Simulation summary

Crystal, Case, Theory, Remark, "Chemical shift of the C 1s binding energy against C with H, 2 C and Mg neighbours in magnesocene vapour [eV]"
α-cristobalite SiO₂(101) with 4.9 Q³ silanols/nm², "C atom (bonded to H, 2 C and Mg; one of 7 alike) of intact adsorbed MgCp2, adsorption density 0.61 nm⁻²", HSE06 ΔSCF on r2SCAN+rVV10 geometries, "not checked against measurements; partly dissociated, with a bond stretched by over 18%", -0.49